First-principles data

At the AM05 level, In incorporated on the Cu sublattice in L12 AuCu<sub>3</sub> (Pm-3m) (1 in 24) shows a density of states within about 0.4 eV of the Fermi level of 0.307 states/eV per atom.

At the WC level, Co<sub>2</sub>WSiGe (Cmcm) shows a density of states within about 0.4 eV of the Fermi level of 0.819 states/eV per atom and an energy of mixing from Co2WSi2 and Co2WGe2 in the I4/mmm structure of 9.415 meV/atom.